DFT results

[SevenNet-0 (machine-learned potential)] α-cristobalite SiO2 [P4_12_12]: relative energy vs. the C2221 polymorph = -2.10 meV/atom